clean Mo(110) surface, surface Mo atom (bonded to 10 Mo, and to 2 C of the adsorbate; 0.1 Å above the adsorbate-free surface's top heavy atom; one of 2 alike) beside intact adsorbed SiPh(OMe)3, 0.65 nm⁻² coverage
functional: RPBE ΔSCF on r2SCAN+rVV10 geometries
remark: its lab check passed, but had no case like this
Mo 3d5/2 core-level binding energy relative to E_F (calibrated against one experimental peak): 227.74 eV
Mo 3d5/2 CLS relative to the substrate component: -0.16 eV